Computed values

| formula | system | theory | remark | initial-state In 1s core-level shift (CLS) from the mean In binding energy in the defect-free film [eV] | In 1s BE shift (initial state only, same atom, defective minus pristine) [eV] |
|---|---|---|---|---|---|
| amorphous In-Ga-Zn-O (In:Ga:Zn = 3:2:1) | In atom (bonded to 6 O; 3.85 Å from the defect) at an O vacancy (charge +2; the missing O was bonded to 4 In; nearest metals In at 2.3 Å, In at 2.4 Å, In at 2.6 Å, In at 2.7 Å and Ga at 3.3 Å) | r2SCAN | not checked against measurements; a learned potential made the glass; the structure isn't a minimum in HSE06; without the cell's charged background, about 0.2 eV higher per unit of positive charge; with the core hole its sign may differ | 0.55 | 0.24 |